First-principles data

## SrNi₂Al₉ (space group P6/mmm), neutral vacant Al site (Va_Al) (10-fold site), supercell size: 24 atoms
DFT (r2SCAN) results
avg. 1NN radial relaxation around the defect (+ outward, − inward): -0.051 Å
maximum atomic displacement in the host lattice: 0.180 Å